Calculated properties

Calculations on an In atom (bonded to 6 O at 2.08 to 2.37 Å) in a-InGaZnO (In:Ga:Zn = 2:3:1) (pristine structure from quench run 6) with HSE06 on r2SCAN geometries (remark: such values missed their lab check, which had only other elements; a learned potential made the glass) yield a quadrupole coupling C_Q of ¹¹⁵In of -187 MHz.
With rev-vdW-DF2, we obtain for the band of the O-H stretch of OH bonded to three La (7 modes per cell) on hydroxylated hexagonal La$_{2}$O$_{3}$(0001) surface with 10.0 OH/nm² (in-plane cell area of 1.2 nm²) (remark: not checked against measurements; one of several forms of this termination) an infrared intensity (per cell, field normal to the surface) of 40 km/mol.
Calculations on Ti-alloyed polar Pca2₁ HfO$_{2}$ with Ti on 12.5% of cation sites ((111) film with ε$_{xx}$ = ε$_{yy}$ = +2% in the film plane, one Hf$_{28}$Ti$_{4}$O$_{64}$ SQS supercell, homogeneous reversal via space group Pbcm, O atoms traversing the cation planes) with HSE06 on r2SCAN+rVV10 geometries (remark: not checked against measurements) yield a switching barrier of 192.4 meV per formula unit.
With PBEsol on rescaled r2SCAN geometries, we obtain for a free-standing [110] NW (diameter 0.56 nm) of Al$_{3}$Hf (I4/mmm, tetragonal) (Al3Ti-type (D022), 8 atoms per axial period, composition Al$_{6}$Hf$_{2}$) (remark: partly reconstructed from the ideal cut; functionals differ widely on its moments; another spin state competes) a density of states at the Fermi level of 0.874 states/(eV atom).